DFT results

1. monoclinic Ba2ErCl7 (P21/c): r²SCAN+rVV10 (remark: 4f levels left out) rate of change of the band gap with pressure -2.5 meV/GPa, calculated band gap volume deformation potential 0.09 eV, calculated dE_g^dir/d ln V 0.02 eV, B 36.6 GPa
2. rhombohedral NaIn2NpBr6 (R3): r²SCAN+rVV10 magnitude of the Np spin magnetic moment with spin-orbit coupling 3.61 Bohr magnetons, total ms (with SOC) 3.88 μB per formula unit
3. orthorhombic AgCd2CoF8 (Cmmm): r²SCAN+U ħω_p 0.42 eV, rms electron group velocity at EF 1.19 ×10⁵ m/s, ρ·λ 374 ×10⁻¹⁶ Ω m², smallest principal plasma frequency 0.07 eV, maximum plasma frequency 0.71 eV, resistivity scaling figure of merit ρλ for the best axis 131 ×10⁻¹⁶ Ω m²
4. tetragonal TiTe4 (P4/mcc): HSE06 calculated bandgap 0.0 eV